Calculated properties

When a Ga$_{\mathrm{Cu}}$ center in chalcopyrite CuInTe$_{2}$ (site fraction 1/8) is calculated with PBE0, the calculated largest spacing between adjacent energy levels near the Fermi level is 0.420 eV and the maximum local spin moment is 0.000 μB. Experiment gives undoped CuInTe2 (chalcopyrite, I-42d) a band gap of 0.95 eV (298 K).

When the (11-20) surface of trigonal CoPt$_{2}$Ni$_{3}$ (space group P3m1, no. 156) (7.9 Å thick layer) is calculated with r2SCAN, the work function Φ is 4.69 eV.

When Sc substituting for Hf in a sheet of HfZrS2Te2 (1 in 6) is calculated with HSE06 (remark: doubtful: it includes the strain energy of another functional's geometry), the substitutional energy is -0.30 eV.

When a Va$_{\mathrm{Cd}}^{0}$ center (site 1 of 3) in trigonal MgCdSSe (space group P3m1, no. 156) (periodic cell with 48 atoms) is calculated with LDA, the calculated largest spacing between adjacent energy levels near the Fermi level is 1.270 eV and the calculated energy separation between the highest filled and lowest empty states is 0.000 eV.

When monoclinic TiCr$_{2}$TeS$_{5}$ (space group Cm, no. 8) is calculated with HISS, the maximum local spin moment is 2.932 μB.

When the (001) surface of orthorhombic Sr$_{2}$Sn (space group Pnma, no. 62) (20.0 Å thick layer) is calculated with HSEsol, the E$_{vac}$ − E$_{VBM}$ is 2.64 eV.

When a Xe$_{\mathrm{i}}^{0}$ center in tetragonal La$_{8}$Si$_{5}$As (space group I-4, no. 82) (periodic cell with 28 atoms) is calculated with r2SCAN, the maximum host-atom displacement Δr$_{max}$ is 3.297 Å.

We ran r2SCAN on a Kr$_{\mathrm{i}}^{0}$ center in trigonal UV$_{2}$O$_{6}$ (space group P-31m, no. 162) (periodic cell with 27 atoms) (remark: doubtful) and found that its density of states N(E) averaged over approximately E$_{F}$ ± 0.4 eV is 0.316 states/eV per atom and its spin polarisation near the Fermi level is 64.57 %.

When the (100) surface of tetragonal ordered In$_{0.8}$Ga$_{0.2}$As (space group I-4m2, no. 119) (8.5 Å thick layer) is calculated with LDA, the E$_{vac}$ − E$_{VBM}$ is 5.01 eV.

When rhombohedral ordered In$_{0.5}$Ga$_{0.5}$P (space group R-3m, no. 166) is calculated with r2SCAN, the volume is 23.1 Å³/atom.

When V substituting for Nb (site 2 of 3) in Nb5Ir4Zn (space group P4/mmm) (1 in 20) is calculated with r2SCAN, the density of states N(E) averaged over approximately E$_{F}$ ± 0.4 eV is 0.781 states/eV per atom.

When Mg substituting for Pd in Pd3In7 (space group Im-3m) (1 in 12) is calculated with r2SCAN+D3(BJ) (remark: doubtful: it includes the strain energy of another functional's geometry), the substitutional energy is 1.69 eV.

When a (001) slab of ZrNb$_{2}$Mo$_{2}$ (≈9-Å-thick layer with the outermost Mo substituted by W, indices in the ordered crystal's lattice basis) is calculated with v2-sregTM, the work function Φ is 4.64 eV.

When a Ni$_{\mathrm{Al}}$ center (site 1 of 2) in monoclinic SrAl$_{4}$O$_{7}$ (space group C2/c, no. 15) (site fraction 1/8) is calculated with HLE17, the net spin magnetisation per cell is 2.997 μB and the maximum local spin moment is 1.841 μB.

When a Cu$_{\mathrm{Au}}$ center in monoclinic PdAu (space group C2/m, no. 12) (site fraction 1/18) is calculated with PET-MAD-S 1.6 (machine-learned potential), the substitutional energy is 0.00 eV.

When a Br$_{\mathrm{Se}}$ center in orthorhombic ordered SnSe$_{0.25}$Te$_{0.75}$ (space group Cmmm, no. 65) (site fraction 1/4) is calculated with BEEF-vdW, the substitutional energy is -0.04 eV.